ωB97M-V without VV10//ωB97X-D3(BJ) run on gaseous BMe2(OtBu), name: (tert-butoxy)dimethylborane (remark: not checked against measurements) finished: isotropic static electronic polarizability = 14.1 Å³
rev-vdW-DF2 run on CH3C(CH2)NCCHN* → CH3C(CH)NCCHN* + H* on Al/Co-terminated CoAl(110) (remark: this method missed its lab check) finished: E_a from the adsorbed reactant = 0.25 eV
rev-vdW-DF2 run on atomic Cl adsorbed on Co/Si-terminated CoSi(100) precovered with 8.5 Cl per nm², supercell area of 1.17 nm² (remark: the surface itself rearranges; the layer rearranges into a higher form than its reference, and a lower one may exist) finished: net adsorbate charge (Bader partitioning of the electron density) = -0.60 e, Δφ on adsorption = 0.15 eV, highest-frequency harmonic mode of the adsorbate = 262 cm⁻¹
ωB97M-V//ωB97X-D3(BJ) run on the gas-phase dissociation Ru(allyl)2(CO)2⁺ → Ru(allyl)(CO)2⁺ + allyl (remark: not checked against measurements) finished: ΔE_diss(0 K) = 2.10 eV
r²SCAN + Boltzmann transport with a constant mean free path run on BaCu4As2 (R-3m), r2SCAN structure (remark: this method missed its lab check) finished: ordinary Hall coefficient for B ∥ a and ω_cτ ≪ 1 at 295 K (R_H < 0 for electrons) = -11.2 ×10⁻¹⁰ m³/C, low-field ordinary R_H (295 K, H ∥ c) = 7.77 ×10⁻¹⁰ m³/C, directional mean of the ordinary Hall coefficient for ω_cτ ≪ 1 at 295 K (R_H < 0 for electrons) = -4.90 ×10⁻¹⁰ m³/C
LAK on r²SCAN geometries run on reduced-density amorphous InGaZnO4 (ρ = 5.53 g cm⁻³), In atom (bonded to 6 O; 3.66 Å from the defect) at an O vacancy holding one H (charge -1; as H on metal; the missing O was bonded to 3 In and 1 Ga; nearest metals Ga at 1.9 Å, In at 2.6 Å, In at 2.7 Å, In at 3.1 Å and Ga at 3.2 Å) (remark: such values missed their lab check, which had only other elements; a learned potential made the glass; metals trap two of the electrons, and in HSE06 such forms are almost never as stable as charge +1; includes a lasting rearrangement of the glass) finished: ¹¹⁵In nuclear quadrupole coupling constant (C_Q) = 244 MHz
TASK run on interstitial H near the orthorhombic Hf0.5Zr0.5O2(100)/amorphous SiO2 interface, distance to interface 2 = 2.8 Å, in a-SiO2, CN(O) = 1 at q = +1, CN(Si) = 1 and CN(Zr) = 1 at q = -1 (remark: one site in one model; its depth differs with its charge; the same calculation in HSE06 missed its lab check) finished: ε(+1/-1) above the valence band of orthorhombic-phase Hf0.5Zr0.5O2 = 3.16 eV
RPBE run on P substituting for Si at the (110) twin boundary in MnP-type NiSi, one solute atom per 0.68 nm² (remark: not checked against measurements; the fracture surfaces are metastable) finished: Rice-Wang ΔW_sep per solute, no solute migration to a better surface site after cleavage (< 0 embrittling) = -0.65 eV
ωB97M-V//r²SCAN+rVV10 run on amorphous SiO2 with 4.1 OH per nm², etch step (*O)2SiF(OH) + HF(g) + H2O(g) → (*O)SiF2(OH) + *OH + H2O(g) (HF breaking the Si-O back bond, with H2O as the proton's relay), at a site where one Si atom starts bonded to F at 1.59, O at 1.59, O at 1.61, O at 1.63 Å, 1.45 nm² cell (remark: r2SCAN+rVV10 missed its lab check on barriers; one patch of a glass that a learned potential made; one site of one small amorphous model; the reference surface relaxed to a lower form; the surface is metastable, as it has a lower form) finished: activation energy from an intermediate = 0.35 eV, transition-state energy relative to the separated reactants = -0.82 eV, backward barrier from an intermediate = 0.30 eV
HSE06 run on diamond cubic Si (Fd-3m), substitutional Co (Co_Si), q = +1 (remark: from a small supercell, whose images affect the defect strongly) finished: radial distance R of the 4 nearest Si atoms from Co = 2.27 Å, spring constant along the Co–Si axis for each of the 4 nearest Si atoms = 6.9 eV/Å²
ωB97M-V//r²SCAN+rVV10 run on OH-terminated amorphous HfO2 (6.7 OH nm⁻²), reaction Ru(tmm)(CO)3 → Ru(tmm)(CO)2* + CO (Ru(tmm)(CO)3 = tricarbonyl(trimethylenemethane)ruthenium) at a full inhibitor layer of bis(dimethylamino)dimethylsilane (bound by SiMe2(NMe2)2 + H* → SiC4H12N* + C2H7N; 1.7 per nm²), surface cell area 1.19 nm² (remark: not checked against measurements; one patch of a glass that a learned potential made) finished: transition-state energy relative to the separated reactants = 1.06 eV, E_a from the adsorbed state = 1.70 eV, increase in TS energy caused by the inhibitor, relative to the uninhibited surface, each at its best site = 0.36 eV, final-state energy with products adsorbed, relative to reactants at infinite separation = 0.92 eV, reaction energy from the separated reactants to the separated products = 1.16 eV
CCSD(T)//PBE0-D3(BJ) run on gas-phase reaction SiH2(NHtBu)2 + HF → SiH2F(NHtBu) + tBuNH2 (remark: not checked against measurements) finished: ΔrH(298 K) = -87.1 kJ mol⁻¹